First-principles data

AuHgS (Cmcm, #63) / PET-OMAD-S (machine-learned potential) (remark: doubtful: it relaxed to a cell whose proportions differ from the given one's by over 8%) / enthalpy of formation 0.05 eV/atom